SrCu2O3 (Cmmm), Au substituting for Cu, 1 in 12
functional: r²SCAN+SOC
density of states within about 0.4 eV of the Fermi level: 0.292 states/eV per atom